When Ru at an interstitial site in Si-I (charge +1, spin 1/2, about D2d symmetry, nucleus: Si with 4 Si at 2.35 Å, 5.95 Å from the atom with the most spin, mean of 4 alike) is calculated with hybrid DFT (HSE06) (remark: the isotropic part lacks core polarization), the principal ²⁹Si hyperfine value (smallest in size) is -3.62 MHz, the principal ²⁹Si hyperfine value (middle in size) is -3.72 MHz and the principal ²⁹Si hyperfine value (largest in size) is -5.72 MHz.
We ran hybrid DFT (HSE06) on B incorporated on the Si sublattice adjacent to the C self-interstitial in 4H-SiC (4H polytype, charge 0, spin 1/2, on the hexagonal site of Si, about Cs symmetry, nucleus: Si with 4 C at 1.87 to 1.94 Å, 2.94 Å from the atom with the most spin, mean of 2 alike) (remark: the isotropic part lacks core polarization) and found that its principal ²⁹Si hyperfine value (smallest in size) is -79.4 MHz, its principal ²⁹Si hyperfine value (middle in size) is -79.6 MHz and its principal ²⁹Si hyperfine value (largest in size) is -96.4 MHz.
When Al incorporated on the Si sublattice in beta-Si₃N₄ (charge 0, spin 1/2, about Cs symmetry, nucleus: Si with 4 N at 1.69 to 1.76 Å, 3.45 Å from the atom with the most spin, mean of 2 alike) is calculated with hybrid DFT (HSE06) (remark: the isotropic part lacks core polarization), the principal ²⁹Si hyperfine value (smallest in size) is 3.98 MHz, the principal ²⁹Si hyperfine value (middle in size) is 5.12 MHz and the principal ²⁹Si hyperfine value (largest in size) is 5.27 MHz.
When a vacancy of Si next to interstitial H in alpha-quartz SiO2 in P3221 (charge 0, spin 1/2, about C1 symmetry, nucleus: Si with 4 O at 1.60 to 1.62 Å, 3.6 Å from the atom with the most spin) is calculated with hybrid DFT (HSE06) (remark: the isotropic part lacks core polarization), the principal ²⁹Si hyperfine value (smallest in size) is 0.12 MHz, the principal ²⁹Si hyperfine value (middle in size) is 0.19 MHz and the principal ²⁹Si hyperfine value (largest in size) is -0.74 MHz.